Computed values

[r2SCAN+rVV10] InRbCsSb2 (Pnma): volume per atom = 43.0 Å^3/atom
[r2SCAN+U] CrNbO4 (chromium orthoniobate) (I4_1md): net spin moment = 0.00 μB per atom
[r²SCAN] Na2CaMg3Al2S8 (P1), (2-30) surface (remark: perhaps lowered by a distortion): surface formation energy = 0.54 J/m2
[GGA-PBEsol] CrTiO2N (Cc): volume per atom = 9.7 Å^3/atom
[vdW-DF-cx] MoTeSe (R3m): D_calc = 7.54 g/cc, formation energy ΔEcp relative to the most competing phases = 23 meV atom⁻¹
[r2SCAN, of the electrons alone, at long wavelengths] KNa11Al4F24 (P1): optical anisotropy Δn = 0.001, index of refraction (n) = 1.361
[r2SCAN+rVV10] Sn4MgSb (P6/mmm): net spin moment = 0.00 μB per atom
[r²SCAN] GaCuGeSiAs2P2 (P1), (11-1) surface (remark: may be polar): surface formation energy = 0.88 J/m2
[r²SCAN] Mg6GaSi2 (P-3m1): ΔEf = -0.16 eV/atom
[r2SCAN+rVV10] ordered Ga0.25Al0.75As (Pmn2_1): modulus of elasticity in shear = 44 GPa, E-modulus = 111 GPa
[r2SCAN+rVV10] Na2S3 (Cm): net spin moment = 0.00 μB per atom
[vdW-DF-cx] Al2GaZn2 (I4/mmm): D_calc = 5.33 g/cc, formation energy ΔEcp relative to the most competing phases = 27 meV atom⁻¹, D(EF) = 0.32 per eV per atom